DFT results

According to PBE, BiScO3 (No. 221) (at 5 GPa) (remark: doubtful: it includes the strain energy of another functional's geometry) has an enthalpy relative to the R3c structure of 312.2 meV/atom.